According to LAK with a full core hole on r2SCAN geometries, an O atom (neighbours Ga at 1.94 Å (which has 5 O), In at 2.08 Å (6 O), Zn at 2.12 Å (5 O), In at 2.39 Å (6 O); 2.18 Å from the defect) at an O vacancy (charge +2; the missing O was bonded to 1 In and 3 Zn; nearest metals Zn at 2.0 Å, Zn at 2.1 Å, In at 2.3 Å, Zn at 2.6 Å and In at 3.2 Å) in amorphous form of InGaZnO$_4$ (broadened by 1 eV, energy scale aligned to the experimental peak of ZnO) (remark: not checked against measurements; a learned potential made the glass) has a cross section at the 1st of 4 maxima in the O K-edge NEXAFS spectrum of 1.01 Mb, an O K-edge absorption cross section at the 2nd of 4 peaks of 1.10 Mb, a photoabsorption cross-section σ at the 3rd of 4 O K-edge peaks of 0.54 Mb and an absolute height of the 4th of 4 oxygen K-edge XAS peaks of 0.63 Mb.